First-principles data

Crystal, Space group, Theory, Result
Zn₂In₂Se₅, No. 5, r2SCAN+rVV10, calculated least direct gap 1.41 eV
Bi2TeSe5, Pm, r2SCAN+rVV10, net magnetic moment 0.00 μB per atom